compound	space group	system	method	remark	result
Sc4Sb2PS	Cmmm	-	PET-MAD-S 1.6 (machine-learned potential)	-	bulk modulus 76 GPa
Ag3AsSe4	P-43m	S substituting for Se, 1 in 16	mTASK	-	density of states within about 0.4 eV of the Fermi level 0.292 states/eV per atom
La4SOSe4	Amm2	-	vdW-DF-cx	-	mean electron mass 0.54 m_e
Sb2OS2	Cmc21	(100) surface, 7.7 Å film	rSCAN	doubtful: it includes the strain energy of another functional's geometry	surface energy 0.26 J/m2
Rb2LiTiCl6(10-10) surface	P-3m1	18.1 Å film	HSE12s	-	electron affinity 2.48 eV
BaCa2LaAg4	R-3m	-	DFT (r2SCAN)	-	lattice constant a 5.380 Å; lattice constant c 26.93 Å
SrCa2Zn2	Cmmm	(100) surface, 4.4 Å film	PBEsol+D3(BJ)	-	density of states within about 0.2 eV of the Fermi level 0.913 states/eV per atom
CsRbTe	P4/nmm	point defect Sb_{Te}, 1 in 8	TM	doubtful: differences from other cells or methods may come from unequal k-meshes, smearings or other settings	largest spin moment on one atom 0.286 μB
HfTeHI	R3m	-	vdW-DF	-	theoretical band gap 1.56 eV
LaCoC(010) surface	P21/c	6.2 Å film	r2SCAN+rVV10	-	surface energy 1.59 J/m2
CoAgCu(001) surface	C2/m	13.5 Å film	HSEsol	-	density of states within about 0.2 eV of the Fermi level 0.275 states/eV per atom; spin polarisation near the Fermi level -16.30 %
UNi2In	Fm-3m	(110) surface, 4.5 Å film	DFT (PBEsol)	-	work function 3.22 eV
NbZnGa	P4/nmm	-	r2SCAN+SOC	-	energy of formation -0.26 eV/atom
Hf2CrN3	Immm	-	PET-OMat-S (machine-learned potential)	-	energy of formation -1.33 eV/atom
ordered HfS0.75Se1.25	Pm	-	HSEsol	-	theoretical widest gap near the Fermi level 1.150 eV; theoretical gap between filled and empty levels 1.150 eV
TiMnSb	P4/nmm	-	BLYP	-	density of states within about 0.2 eV of the Fermi level 0.552 states/eV per atom